First-principles data

DD-PBE0 on HSE06 geometries predicts that the (La_{Zr}–Y_{Zr}) defect complex in baddeleyite (ZrO2) (charge -1, spin 1/2, about C1 symmetry, nucleus: Zr with 7 O at 2.04 to 2.34 Å, 4.02 Å from the atom with the most spin) (remark: this charge is never the stable one; the isotropic part lacks core polarization) has a ⁹¹Zr anisotropic hyperfine coupling constant b (A∥ = a + 2b) of -3.88 MHz. PBEsol on HSE06 geometries gives the (Si_{Hf}–O_{i}) defect complex in HfZrO4 in Pc (polar orthorhombic phase, Hf and Zr in alternate (001) planes, charge -1, spin 1/2, about C1 symmetry, nucleus: Zr with 8 O at 2.13 to 2.45 Å, 2.29 Å from the atom with the most spin) (remark: this charge is never the stable one; the isotropic part lacks core polarization) a ⁹¹Zr anisotropic hyperfine coupling constant b (A∥ = a + 2b) of 0.47 MHz.